DFT results

| Compound | Symmetry | Theory | Energy separation between the two highest valence bands [eV] |
|---|---|---|---|
| trigonal Bi2CaSr2 | P-3m1 | r²SCAN+rVV10 | 1.02 |